First-principles data

Task: estimate the r2SCAN+rVV10 result for the Fd-3m SrPd2(111)/Fm-3m Au(111) interface.
Answer: work of interfacial separation 2.14 J m-2, shortest interfacial contact distance 2.76 Å and contact potential across the interface -2.36 eV

Q: What does HSE06+SOC give for the Al0.1875Ga0.8125N/In0.1875Al0.8125N interface on a (10−10) GaN substrate (remark: this method failed a lab check: barrier for holes)?
A: The valence-band edge of Al0.1875Ga0.8125N above that of In0.1875Al0.8125N is 0.0449 eV.